Computed values

unsupported 7-cation-layer HfO₂ (100) slab cleaved from the antipolar Pbca phase, Miller indices referred to a 10.0 × 5.2 × 5.0 Å cell, clean surface
functional: HSE06 on r²SCAN+rVV10 geometries
remark: not checked against measurements
surface energy σ (mean of both faces): 2.00 J m⁻²
ΔE_tot w.r.t. the bulk P21/c phase: 526.9 meV per cation
E_rel of the parent crystal (reference: bulk monoclinic P21/c): 57.8 meV per cation
unsigned vacuum potential jump ΔV_vac between opposite faces: 0.24 eV

freestanding ZrO₂ membrane with (112) faces and 8 cation layers, derived from the tetragonal P42/nmc polymorph, reference cell for hkl: 3.6 × 3.6 × 5.2 Å, adsorbate loading per face: 1 H₂O per 37 Å²
functional: one-shot HSE06 on r²SCAN+rVV10 orbitals and geometries
remark: the same calculation in r2SCAN+rVV10 missed its lab check; it may have no barrier to the lower form; only metastable
surface energy σ (mean of both faces, relative to the crystal and free H2O at 0 K): 0.59 J m⁻²
[E(slab + n H₂O) − E(bare slab) − n E(H₂O)]/n: -2.344 eV

vacuum-separated Hf₀.₅Zr₀.₅O₂ (010) slab containing 6 cation planes and constructed from the non-centrosymmetric orthorhombic structure (space group Pca2_1), pristine surfaces, 2×1 lateral cell, c-axis polarization, Hf and Zr occupying alternate cation planes
functional: r²SCAN on r²SCAN+rVV10 geometries
remark: not checked against measurements
surface energy σ (mean of both faces): 1.76 J m⁻²
ΔE_tot w.r.t. the bulk P21/c phase: 542.3 meV per cation
E_rel of the parent crystal (reference: bulk monoclinic P21/c): 54.6 meV per cation
unsigned vacuum potential jump ΔV_vac between opposite faces: 0.00 eV